When a Si atom (in C2H6Si; bonded to 2 C, and to 2 O of the surface) of the adsorbed product of the step O-H* + O-SiMe2(NMe2)* → (O)2SiMe2* + HNMe2 (earlier: SiMe2(NMe2)2 binds at O-H and loses NMe2 as HNMe2) on amorphous SiO2 with 4.1 OH per nm² (coverage 0.69 per nm²) is calculated with HSE06 ΔSCF on r²SCAN+rVV10 geometries (remark: not checked against measurements; one small patch, and a learned potential made the glass; the surface is metastable, as it has a lower form; the product may have lower forms), the Si 2p3/2 binding energy shift with respect to Si bound to 2 N and 2 C in gas-phase bis(dimethylamino)dimethylsilane is 1.73 eV.